DFT results

[HISS + transition-state theory with a kT/h prefactor] regular Si-O bond near the interface of nitrided SiO2 on 4H-SiC(11-20), 0.7 Å into the amorphous SiO2 from interface 1, total charge 0, reaction: Si-O + HF → Si-F + H-O (remark: one path at one site in one model; an end point may not be fully relaxed; not checked against measurements): log₁₀ of the forward reaction rate (s⁻¹) including zero-point energy at 125 °C = -1.2, log₁₀ of the forward reaction rate (s⁻¹) including zero-point energy at 400 °C = 4.8